DFT results

1. TiZrN(001) (space group #12), 4.9 Å thick layer: PBEsol WF 3.8 eV
2. Sc5SnBi4 (space group I4/m), (100) surface, 9.4 Å film: vdW-DF3-opt2 WF 4.5 eV